First-principles data

We ran r²SCAN on rhombohedral BiCd₂HfO₆ (space group R3, rhombohedral) and found that its Bi 6s electron count per atom (filled states) is 1.5, its barycentre of the filled part of the Bi 6s band referenced to the Fermi energy is -8.92 eV, its Bi 6p electron count per atom (filled states) is 1.2, its barycentre of the filled part of the Bi 6p band referenced to the Fermi energy is -4.93 eV, its Cd 4d electron count per atom (filled states) is 9.9 and its barycentre of the filled part of the Cd 4d band referenced to the Fermi energy is -7.58 eV.

When rhombohedral BaLa₂Ag₂Sn₂ (space group R3̄m, rhombohedral) is calculated with r²SCAN, the ΔEf is -0.58 eV per atom.

We ran r²SCAN on orthorhombic Sr₂Pt₂ZnAl (space group Ibam, orthorhombic) and found that its spectral position of the reflectivity minimum is 420 nm and its reflectance at the dip is 41 %.

When orthorhombic CsPbRhF₆ (space group Imma, orthorhombic) is calculated with r²SCAN, the electron effective mass along a is 0.76 m₀.

We ran r2SCAN+rVV10 on triclinic C₃₂H₂₈N₄NiO₈ (space group P1̄, triclinic) and found that its H–O nearest-neighbor distance is 0.98 Å, its N–H nearest-neighbor distance is 1.03 Å, its H–C nearest-neighbor distance is 1.08 Å, its C–O nearest-neighbor distance is 1.24 Å, its N–C nearest-neighbor distance is 1.34 Å and its nearest-neighbour C–C distance is 1.37 Å.

When tetragonal Ca₂MgIn₂ (space group P4/mbm, tetragonal) is calculated with r²SCAN, the size of the Mg NMR quadrupolar coupling CQ is 8.48 MHz, the highest nuclear quadrupole resonance frequency of magnesium is 2.55 MHz, the electric field gradient (EFG) Vzz at indium nuclei is -8.74 ×10²¹ V/m², the indium electric field gradient (EFG) asymmetry parameter is 0.46, the size of the In NMR quadrupolar coupling CQ is 163 MHz and the highest nuclear quadrupole resonance frequency of indium is 26.7 MHz.

We ran r²SCAN on rhombohedral Y₄ZnInAl₂ (space group R3̄m, rhombohedral) and found that its Y–Zn nearest-neighbor distance is 3.05 Å, its Y–Al nearest-neighbor distance is 3.07 Å and its Y–In nearest-neighbor distance is 3.18 Å.

When orthorhombic YbYS₃ (space group Cmcm, orthorhombic) is calculated with r²SCAN, the Yb 5d electron count per atom (filled states) is 2.0, the Yb 4f electron count per atom (filled states) is 13.3, the mean energy of the filled ytterbium 4f states measured from the valence band edge is -1.48 eV, the Y 4d electron count per atom (filled states) is 1.7, the S 3p electron count per atom (filled states) is 4.7 and the mean energy of the filled sulfur 3p states measured from the valence band edge is -2.02 eV.

We ran r²SCAN on monoclinic Y₂W₂Si₂C (space group C2/m, monoclinic) and found that its Y 4d electron count per atom (filled states) is 2.1, its W 5d electron count per atom (filled states) is 5.0, its barycentre of the filled part of the W 5d band referenced to the Fermi energy is -2.92 eV, its Si 3p electron count per atom (filled states) is 3.0, its barycentre of the filled part of the Si 3p band referenced to the Fermi energy is -3.46 eV and its C 2p electron count per atom (filled states) is 3.3.

We ran r²SCAN on Ti2Pd3Pt (space group Cmmm) and found that its mean imaginary dielectric constant ε₂ due to interband transitions at wavelengths of 800 to 2500 nm is 36.

We ran r²SCAN on orthorhombic CsK₂NpO₅ (space group Immm, orthorhombic) and found that its mean Bader basin volume V_Bader of Cs is 34.9 Å3, its mean Bader basin volume V_Bader of K is 20.2 Å3, its mean Bader basin volume V_Bader of Np is 13.1 Å3 and its mean Bader basin volume V_Bader of O is 16.6 Å3.

When cubic Yb₃InC (space group Pm3̄m, cubic) is calculated with r²SCAN, the σ_abs/V for a small spherical nanoparticle in water at λ = 400–700 nm is 16 μm²/μm³ and the σ_abs/V for a small spherical nanoparticle in water at λ = 700–1350 nm is 12 μm²/μm³.

We ran HSE on KAsP2O8 (space group R-3) and found that its computed band gap is 5.50 eV.

We ran r2SCAN+U on triclinic CuCoF₆ (space group P1̄, triclinic) and found that its B/G is 0.96, its speed of longitudinal sound waves is 4.76 km s⁻¹, its transverse sound velocity is 3.15 km s⁻¹, its Debye sound velocity vD is 3.44 km s⁻¹, its θD is 454 K and its κ_min is 1.2 W m-1 K-1.

We ran r²SCAN on rhombohedral Ba₃Rh₂O₉ (space group R3̄c, rhombohedral) and found that its density of states effective mass for electrons is 15 m₀, its Nc at 300 K is 1.4e+21 cm⁻³, its splitting between the lowest CB and the next like-spin CB is 0.00 eV, its mh is 4.4 m₀, its DOS effective mass m*_DOS (holes) is 13 m₀ and its effective valence band density of states (300 K) is 1.2e+21 cm⁻³.

We ran r²SCAN on tetragonal Pd₅SbP (space group P4/mmm, tetragonal) and found that its Pd 4d PDOS at EF (states/eV/Pd atom) is 0.44, its Sb 5s PDOS at EF (states/eV/Sb atom) is 0.092, its Sb 5p PDOS at EF (states/eV/Sb atom) is 0.82 and its P 3p PDOS at EF (states/eV/P atom) is 0.54.